Calculated properties

| Crystal | Space group | Theory | Remark | Energy of formation [eV/atom] |
|---|---|---|---|---|
| Ni1 Pt1 Ru2 Si4 | Pm, #6 | PBEsol | - | -0.7 |
| Ge2 Pd1 Pt5 Si1 | Amm2, #38 | SevenNet-0 (machine-learned potential) | - | -0.5 |
| Hg3 Pb3 S2 Se4 | P4mm, #99 | PET-MAD-S 1.6 (machine-learned potential) | - | -0.4 |
| Br6 Cu1 Pb1 Rb2 | Fm-3m, #225 | LDA | doubtful: it includes the strain energy of another functional's geometry | -1.3 |
| ordered NiGe₀.₅Si₀.₅ | P2₁, #4 | PBEsol | - | -0.4 |
| MgSiN2 | R-3m | r2SCAN | doubtful: it includes the strain energy of another functional's geometry | -1.1 |
| Ga8Te3Se3S2 | P3m1 | PBE+D3(BJ) | - | -0.5 |
| O3 Ti1 Y1 | R-3c, #167 | PBEsol | - | -3.3 |